{"compound": "Mg1 Se2 Zn1", "space_group": "P-4m2", "system": "Ir_Zn center, ordered alloy, under the most favorable growth conditions for the defect, Δμ_Ir = 0 eV and Δμ_Zn = -1.04 eV relative to the elemental phases", "method": "r2SCAN+rVV10 with HSE06 band edges", "remark": "an unsure finite-size correction; not checked against measurements", "charge-state +3 formation energy (EF at the VB maximum) [eV]": 1.50, "charge-state -3 formation energy (EF at the VB maximum) [eV]": 11.56}